Computed values

Calculations on BaAg2Ga3 (P6/mmm) with PET-OMAD-S (machine-learned potential) yield a bulk modulus of 61 GPa.